CuAlSnSe<sub>4</sub> (I-4), +2% equibiaxial strain in (001), other strain components zero | LDA | lowest zone-center optical phonon frequency (negative if imaginary) 66.47 1/cm
MnFe<sub>2</sub>Ni (I4/mmm), +2% equibiaxial strain in (001), other strain components zero | PET-OMat-S (machine-learned potential) | strain energy 9.552 meV per atom | direction-averaged in-plane stress σ<sub>ip</sub> (positive for tension) 5.931 GPa